| Formula | Space group | Case | Method | Remark | Result |
|---|---|---|---|---|---|
| gas-phase abstraction Rh(EtCp)(chd) + Br → Rh(cyclo[CH2CHCHCHCHCH])(EtCp) + HBr | - | chd: 1,3-cyclohexadiene | r²SCAN-D4//ωB97X-D3(BJ) | the same calculation in ωB97M-V missed its lab check on transition metals' reaction enthalpies | reaction enthalpy at 298 K -32.9 kJ/mol |
| the aqueous cleavage of the Ga-N bond of Ga(OH)F(H2O)-NHGa(OH)2(H2O) (a cluster model of GaN) by water | - | 3 further explicit waters, in pure water, hydrolysis | ωB97M-V/SMD//B3LYP-D4 | this method missed its lab check; the metal has fewer neighbors than in many solids, so may react far more easily than its film; the metal may hold too few waters; ωB97M-V's barriers on metals are below measured ones; forms with a further bridge, which can be much lower, were left out | Gibbs energy barrier at 25 °C (largest rise from the reactants or any minimum reached first) 53.5 kJ/mol; log10 of the Eyring rate per bond in s⁻¹ (25 °C, in pure water) 3.4 |
| ordered GeSe<sub>0.25</sub>S<sub>0.75</sub> | P-1, triclinic | Sb atom occupying a S lattice site (SbS), ordered alloy, Wyckoff position 2i, coordinated by 3 Ge at an average distance of 2.44 Å | r²SCAN+rVV10 with HSE06 band edges | a further charge may be stable; this method missed its lab check | highest stable charge 1 e; lowest stable charge -1 e |
| amorphous 4:1:1 indium-gallium-zinc oxide | - | O atom (neighbours Ga at 1.83 Å (which has 4 O), Ga at 2.07 Å (5 O), In at 2.26 Å (6 O), In at 2.45 Å (6 O)), quenched sample no. 6, free of defects, convolved with a 1 eV broadening function, energies calibrated on the observed peak of ZnO | r²SCAN with a full core hole | not checked against measurements; a learned potential made the glass | peak cross-section of the O K-edge absorption (1st of 4 peaks) 1.05 Mb; peak cross-section of the O K-edge absorption (2nd of 4 peaks) 1.13 Mb; peak cross-section of the O K-edge absorption (3rd of 4 peaks) 0.80 Mb; peak cross-section of the O K-edge absorption (4th of 4 peaks) 0.58 Mb |
| the reaction Ti(N(CH3)2)3(Cp)* → Ti(cyclo[CCHCHCHCH])(N(CH3)2)3* + H* on Si-terminated C54-TiSi2(111) precovered with 3.3 N(CH3)2 per nm² | - | 1.82 nm² cell | harmonic transition-state theory on RPBE//rev-vdW-DF2 | the barrier may be far too high, as the top wasn't joined to the reactant; no saddle, as the path falls straight to the products; may be too fast, as any rise to the separated fragments isn't counted; the reactant is unbound in this method, so this means little | log10 of the forward rate constant in s⁻¹ (200 °C) -12.3; log10 of the forward rate constant in s⁻¹ (300 °C) -8.0; log10 of the forward rate constant in s⁻¹ (400 °C) -4.9 |
| TiF<sub>4</sub> + CH<sub>3</sub>OH → Ti(CH<sub>3</sub>O)F<sub>3</sub> + HF (gas-phase protonolysis) | - | - | ωB97M-V//ωB97X-D3(BJ) | this method missed its lab check on transition metals' reaction enthalpies | Gibbs energy of reaction at 100 °C and 1 bar 21.2 kJ/mol; Gibbs energy of reaction at 200 °C and 1 bar 22.2 kJ/mol; Gibbs energy of reaction at 300 °C and 1 bar 23.2 kJ/mol; Gibbs energy of reaction at 400 °C and 1 bar 24.3 kJ/mol |
| bare (010) surface of NiSi (space group Pnma, b < a and b < c) | - | Si atom (bonded to 2 H, and to 2 Ni and Si of the surface) of intact adsorbed SiH2, surface coverage 0.89 nm⁻² | RPBE ΔSCF on r²SCAN+rVV10 geometries | its lab check passed, but had no case like this; the thin slab distorts; the surface is metastable, as it has a lower form; at best metastable, as a reacted form is lower; a bond of the surface opens | core-level Si 2p3/2 binding energy (from the Fermi level, calibrated to one measured line) 99.36 eV; core-level Si 2p3/2 binding-energy shift (relative to the substrate's own line) -0.31 eV |
| a shorted capacitor of wurtzite ZnO (0001) between N-ended TiN(111) electrodes | - | 8 cation planes thick, rock-salt TiN strained to fit the film, single domain | RPBE on r²SCAN+rVV10 geometries | the same calculation in HSE06 missed its lab check; an electrode reconstructed; an interface reacted; a band edge may be pinned at the Fermi level | electron barrier (interface that the polarization points away from) 0.53 eV; electron barrier (interface that the polarization points toward) 0.23 eV; hole barrier (interface that the polarization points away from) 0.38 eV; hole barrier (interface that the polarization points toward) 0.69 eV |
| hydroxylated m-HfO<sub>2</sub>(-111) surface (OH coverage: 2.3 nm⁻² terminal, 2.3 nm⁻² bridging) | - | band of the antisymmetric Hf-O stretch of O bonded to four Hf (mixed with the Hf-O stretch of OH bonded to two Hf; one mode per cell) at the reacting site after the step O-HfCl3* + H2O → O-HfCl2(OH)* + HCl (earlier: HfCl4 binds at O-H and loses Cl as HCl), slab model with a cell area of 1.3 nm² | PBEsol | such values missed their lab check in r2SCAN+rVV10; the product may have lower forms; less sure, as it couples to atoms that were held | harmonic wavenumber 505 cm-1 |
| hafnon (HfSiO<sub>4</sub>) | - | Mn atom occupying a Hf lattice site (MnHf), charge +1, spin 2, about Cs symmetry, nucleus: O with 1 Si at 1.64 Å, 1 Mn at 1.89 Å and 1 Hf at 2.19 Å, 1.89 Å from the atom with the most spin, mean of 2 alike | DD-PBE0 on HSE06 geometries | the ground state is unsure | isotropic ¹⁷O hyperfine coupling a 1.52 MHz; axial ¹⁷O hyperfine coupling b (A∥ = a + 2b) 4.36 MHz; net spin on the atom (in its Voronoi cell) -0.069 electrons |
| hydroxylated (111) surface of bixbyite-type Y<sub>2</sub>O<sub>3</sub> with a bridging OH coverage of 3.1 nm⁻² | - | Cl atom (bonded to 3 Y of the surface) of reacted HfCl4 (split into Cl3Hf (on O and Y) and Cl (on Y)), surface coverage 0.52 nm⁻² | r²SCAN+rVV10 | other products may be lower | shortest bond length Cl-Y (to the surface) 2.92 Å; longest bond length Cl-Y (to the surface) 3.04 Å; height above the adsorbate-free surface's top heavy atom 0.4 Å |
| reaction WOF4* + Si* → WOF3* + SiF* on Si-terminated tetragonal WSi2(112) precovered with 12.9 O per nm² | - | periodic surface cell of 1.24 square nanometres | rev-vdW-DF2 | this method puts whole depositions too far uphill; the surface itself rearranges; it may split as it lands; the layer rearranges into a higher form than its reference, and a lower one may exist; may include a further rebuilding of the surface | reaction energy (each species adsorbed separately) -0.30 eV |